Calculated properties

Calculations on a Ga dangling bond (backed by three N) with Mg in place of the Ga near the interface of HfO2 on GaN(0001) (Ga-face GaN(0001)/HfO₂, interface no. 1, 0.7 Å on the GaN side) with DFT (r2SCAN) (remark: one site in one model; not checked against measurements) yield a passivation reaction energy (negative if exothermic) exchanging atoms with hcp Mg and α-Ga (Fermi level at mid-gap of GaN) of -0.83 eV.